Computed values

Y2ZrZn3 [P-3m1, #164], (10-10) slab, thickness t = 4.2 Å / r²SCAN / work function: 3.09 eV
Cu8Al, (100)-oriented slab, slab thickness ca. 8 Å, Miller indices {110} in the underlying cubic lattice, Ag substitution at the outermost Cu positions / DFT-LDA (remark: doubtful) / work function: 4.66 eV
Sc5SnTe5 [C2/m], (010) surface, 8.7 Å film / HSE / work function: 3.72 eV
BaAl2Sn2 [I4/mmm, #139], (100) slab, thickness t = 4.7 Å / TASK / work function: 3.57 eV
ScFeAl2 [P4/mmm, #123], (110) slab, thickness t = 4.1 Å / rMS-RPBEl / work function: 3.58 eV
Zr3Sn [Pm-3m, #221], (111) slab, thickness t = 10.2 Å / r²SCAN+SOC / work function: 4.16 eV
BiSb2Te4 [R-3m, #166], two-dimensional (2D) nanosheet, 2-layer stack / r²SCAN+D3(BJ) / work function: 4.34 eV
Ni3Cu [Imm2, #44], (100) slab, thickness t = 7.4 Å / r²SCAN / work function: 4.29 eV
TaIr2Cu [I4/mmm, #139], (100) slab, thickness t = 5.9 Å / r²SCAN / work function: 4.83 eV
ordered Ba0.5Sr0.5CuSi [P-3m1, #164], (11-20) slab, thickness t = 8.2 Å / r²SCAN+SOC / work function: 3.12 eV
TiRuRhZn [P4mm], (110) surface, 4.3 Å film / r²SCAN / work function: 4.60 eV
NiAl5 [P4/mmm], (110) surface, 5.9 Å film / HSE / work function: 4.51 eV
La6RhCo [R-3], (11-20) surface, 10.1 Å film / BEEF-vdW / work function: 2.72 eV
TaWS3Te [Cm, #8], two-dimensional (2D) nanosheet, 2-layer stack / optB88-vdW (remark: doubtful) / work function: 5.73 eV
Au2Ga5, (001)-oriented slab, about 10 Å thick, orientation given in the ordered crystal's axes, with copper in place of the outermost gold / r²SCAN / work function: 4.26 eV
LaYO2, (11-20)-oriented slab, about 13 Å thick, orientation given in the ordered crystal's axes, with scandium in place of the outermost lanthanum / r²SCAN / work function: 2.56 eV
HfTaSe [P4/nmm, #129], two-dimensional (2D) nanosheet, 2-layer stack / rev-vdW-DF2 / work function: 4.19 eV
SrPtAs, (11-20) film, about 11 Å thick (on the ordered crystal's own axes), with Ba for the outermost Sr / HISS+SOC / work function: 3.47 eV
RhCo [I41/amd, #141], (110) slab, thickness t = 10.2 Å / r²SCAN (remark: doubtful) / work function: 4.55 eV
Hf2In4Ga [P4/mbm, #127], (100) slab, thickness t = 5.0 Å / GGA-PBEsol / work function: 4.25 eV
Zr2ZnAl, (010)-oriented slab, about 8 Å thick, orientation given in the ordered crystal's axes, with magnesium in place of the outermost aluminum / optPBE-vdW / work function: 3.51 eV
ZrPdAg [P63/mmc, #194], (10-10) slab, thickness t = 12.3 Å / r²SCAN+SOC / work function: 3.32 eV
HfPdCu, (110)-oriented slab, t ≈ 7 Å, outermost Cu atoms replaced with Zn / DFT-LDA / work function: 4.74 eV
InAuAs2 [C2/m, #12], (010) slab, thickness t = 7.4 Å / r²SCAN / work function: 4.62 eV
Pt4CuGa [C2/m, #12], (100) slab, thickness t = 16.5 Å / HSE / work function: 5.64 eV
Cs2TaI6 [Fm-3m, #225], (111) slab, thickness t = 6.6 Å / DFT-LDA / work function: 4.09 eV
Al, (001)-oriented slab, t ≈ 12 Å, outermost Al atoms replaced with Ni / GGA-PBEsol / work function: 4.53 eV
Ir2Co3 [I4/mmm], (110) surface, 5.6 Å film / GGA-PBEsol / work function: 5.20 eV
MoSi2-type Au2Al, (101) slab, thickness t = 12.4 Å / vdW-DF / work function: 4.51 eV
HfTaTi2Se8 [Cm, #8], two-dimensional (2D) nanosheet, 2-layer stack / DFT-LDA / work function: 5.38 eV
NiAs-type NiPo, (10-10) slab, thickness t = 7.2 Å / v2-sregTM / work function: 4.25 eV
BaMnN3 [Cmcm, #63], (100) slab, thickness t = 6.2 Å / r²SCAN (remark: doubtful: the cells may differ in a second way, such as a distortion that only some of them made, so their differences needn't come from the stated change) / work function: 2.79 eV